Within DFT (r2SCAN), CuAsSe (#164) is found to have a plasma frequency of 3.16 eV, a square root of the mean-square Fermi velocity of 5.41 ×10⁵ m/s, a resistivity–mean free path product (ρλ) of 27.7 ×10⁻¹⁶ Ω m², a lowest Drude plasma frequency of 3.02 eV, a plasma frequency along the direction where it is highest of 3.23 eV and a ρλ product along the best axis of 26.4 ×10⁻¹⁶ Ω m².
NaRuF6 (R-3) was studied in DFT (r2SCAN), where its NN Ru–F separation equals 1.87 Å and its NN Na–F separation equals 2.28 Å.